Simulation summary

crystal & symmetry & system & theory & density of states within about 0.2 eV of the Fermi level [states/eV per atom] \\
\hline
(10-10) trigonal hafnium zirconium nitride HfZr2N3 surface & P-3m1 & d_slab = 8.3 Å & GGA-PBEsol & 0.511 \\